Substitutional sulfur on the chlorine site in a sheet of Li2HfCl6 (lithium hexachlorohafnate) (1 in 24) was studied in hybrid DFT (HSE06), where its ionisation energy equals 7.86 eV. Within r2SCAN+SOC, a (11-20)-oriented surface of ScY2N3 (space group P-3m1, No. 164) (5.0 Å film) is found to have an ionisation energy of 2.89 eV.